formula; system; functional; remark; adsorption energy for molecular (undissociated) adsorption, negative if favorable [eV]
amorphous SiO2 surface with an OH density of 4.1 nm⁻²; "Mo(CO)6 adsorbed on a full inhibitor layer of pivalic acid (bound by tBuCOOH + OH* → C5H9O2* + H2O; 2.8 per nm²), less one molecule per cell,, 1.45 nm² supercell"; optB88-vdW//r2SCAN+rVV10; "not checked against measurements; one patch of a glass that a learned potential made; the slab has a lower form"; -0.92